Calculated properties

Calculations on orthorhombic La$_{3}$O$_{3}$(BO$_{3}$) (Amm2) with DFT-r2SCAN yield a cell volume per atom of 15.9 Å³ per atom.

Calculations on monoclinic Li$_{2}$Mn$_{3}$V$_{2}$Cl$_{12}$ (C2/m) with DFT-PBE yield a cell volume per atom of 21.0 Å³ per atom.

With DFT-r2SCAN, we obtain for rhombohedral FeCrO$_{3}$ (R3c) a cell volume per atom of 9.8 Å³ per atom.

With DFT-r2SCAN, we obtain for tetragonal CeMnC (P4$_{2}$/mmc) a cell volume per atom of 17.3 Å³ per atom.